ordered Mg0.125Cd0.875Te (#216), Dy incorporated on the Cd sublattice, Wyckoff 4b, (x, y, z) = (0.5, 0.5, 0.5) | DFT-HSE06 (remark: 4f levels left out) | donor level (+1/0) above Ev 1.74 eV | donor level (+1/0) below Ec 0.02 eV
Ba3BO3As (#194), B vacancy | r2SCAN with HSE06 band edges (remark: further charges may be stable) | number of unpaired spins in charge state -1 0.00 | number of unpaired spins in charge state -2 1 | number of unpaired spins in charge state -3 0.00
Ba3NF3(001) (#11), outermost layer Ba, subsurface F, from the bulk band edges | DFT-r2SCAN | ionization potential 2.54 eV
tetragonal barium metatitanate, Ta incorporated on the Ti sublattice | r2SCAN with HSE06 band edges (remark: further charges may be stable; By its imaginary polar vibration the perfect crystal would distort at 0 K, and these numbers are for the undistorted form) | donor level (+1/0) below Ec 0.00 eV
Ca2AuN (Cmcm), (010) surface, ending in Au over Ca | DFT-r2SCAN | Δz of surface Au (positive away from the slab center) -0.14 angstrom
SrFePO4F2(001) (#14), outermost layer O, subsurface O (out of SrPO), F, SrP (out of SrPO) and O2F, from the bulk band edges | r2SCAN+U | electron affinity 5.08 eV
AlZnPSe (#160), Si incorporated on the Al sublattice, at the defect's most favorable μ limit | r2SCAN with HSE06 band edges | energy of formation for net charge +1 with the electron chemical potential at the VBM -0.90 eV | energy of formation for net charge -1 with the electron chemical potential at the VBM 4.16 eV
Te2Se(11-20) (#160), outermost layer Te2Se, subsurface Te2Se, from the bulk band edges | r2SCAN+rVV10 | ionization potential 5.13 eV
silver subfluoride (Ag2F) (P-3m1), neutral F vacancy, F-rich | DFT-r2SCAN | defect formation enthalpy ΔHf 3.22 eV
RuSi4P4(101) (#1), outermost layer a half layer of P, subsurface Si | DFT-r2SCAN | work function φ 4.54 eV
Cu2InAlSeS3 (P1), (10-1) surface, ending in S over Al, from the bulk band edges | DFT-HSE06 | electron affinity 4.40 eV
molybdic anhydride (#176), Cu interstitial defect, chemical potentials set by the host's decomposition products | r2SCAN with HSE06 band edges (remark: further charges may be stable) | defect formation energy at mid-gap 0.81 eV